Simulation summary

amorphous B18C5H15Si62 (mass density 2.402 g cm⁻³) was studied in r2SCAN+rVV10 (remark: a learned potential made the glass; this method failed its lab check; its conductivities tend to be low), where its Allen-Feldman thermal conductivity (600 K) equals 0.759 W/(m K).
amorphous Ge27Ga14Si13Te46 was studied in r2SCAN+rVV10 (remark: a learned potential made the glass; this method failed its lab check; its conductivities tend to be low), where its Allen-Feldman thermal conductivity (100 K) equals 0.143 W/(m K), its Allen-Feldman thermal conductivity (150 K) equals 0.151 W/(m K), its Allen-Feldman thermal conductivity (200 K) equals 0.154 W/(m K), its Allen-Feldman thermal conductivity (250 K) equals 0.156 W/(m K), its Allen-Feldman thermal conductivity (400 K) equals 0.158 W/(m K) and its Allen-Feldman thermal conductivity (500 K) equals 0.158 W/(m K).
Within r2SCAN+rVV10, amorphous Ge30Te36Se34 (at.%) (remark: a learned potential made the glass; this method failed its lab check; its conductivities tend to be low) is found to have a Allen-Feldman thermal conductivity (600 K) of 0.132 W/(m K).
amorphous La0.53Al0.29Sr0.18O1.1N0.21 was studied in r2SCAN+rVV10 (remark: a learned potential made the glass; this method failed its lab check; its conductivities tend to be low), where its Allen-Feldman thermal conductivity (100 K) equals 0.392 W/(m K), its Allen-Feldman thermal conductivity (150 K) equals 0.517 W/(m K), its Allen-Feldman thermal conductivity (200 K) equals 0.601 W/(m K), its Allen-Feldman thermal conductivity (250 K) equals 0.656 W/(m K), its Allen-Feldman thermal conductivity (400 K) equals 0.739 W/(m K) and its Allen-Feldman thermal conductivity (500 K) equals 0.763 W/(m K).
amorphous Ta2O5–HfO2–Al2O3 (43.3 mol% Ta2O5, 42.5 mol% HfO2, 14.2 mol% Al2O3) was studied in r2SCAN+rVV10 (remark: a learned potential made the glass; this method failed its lab check; its conductivities tend to be low), where its Allen-Feldman thermal conductivity (100 K) equals 0.358 W/(m K), its Allen-Feldman thermal conductivity (150 K) equals 0.490 W/(m K), its Allen-Feldman thermal conductivity (200 K) equals 0.589 W/(m K), its Allen-Feldman thermal conductivity (250 K) equals 0.664 W/(m K), its Allen-Feldman thermal conductivity (400 K) equals 0.793 W/(m K) and its Allen-Feldman thermal conductivity (500 K) equals 0.837 W/(m K).
Within r2SCAN+rVV10, amorphous Ge5Te89Se6 (at.%) (remark: a learned potential made the glass; this method failed its lab check; its conductivities tend to be low) is found to have a Allen-Feldman thermal conductivity (100 K) of 0.132 W/(m K), a Allen-Feldman thermal conductivity (150 K) of 0.136 W/(m K), a Allen-Feldman thermal conductivity (200 K) of 0.138 W/(m K), a Allen-Feldman thermal conductivity (250 K) of 0.138 W/(m K), a Allen-Feldman thermal conductivity (400 K) of 0.139 W/(m K) and a Allen-Feldman thermal conductivity (500 K) of 0.139 W/(m K).
Within r2SCAN+rVV10, amorphous Te85.71Ge14.29 (remark: a learned potential made the glass; this method failed its lab check; its conductivities tend to be low) is found to have a Allen-Feldman thermal conductivity (600 K) of 0.132 W/(m K).
amorphous Al2O3–Ta2O5–HfO2–SiO2 (20.1 mol% Al2O3, 18.8 mol% Ta2O5, 34.7 mol% HfO2, 26.4 mol% SiO2) was studied in r2SCAN+rVV10 (remark: a learned potential made the glass; this method failed its lab check; its conductivities tend to be low), where its Allen-Feldman thermal conductivity (100 K) equals 0.345 W/(m K), its Allen-Feldman thermal conductivity (150 K) equals 0.476 W/(m K), its Allen-Feldman thermal conductivity (200 K) equals 0.574 W/(m K), its Allen-Feldman thermal conductivity (250 K) equals 0.648 W/(m K), its Allen-Feldman thermal conductivity (400 K) equals 0.778 W/(m K) and its Allen-Feldman thermal conductivity (500 K) equals 0.822 W/(m K).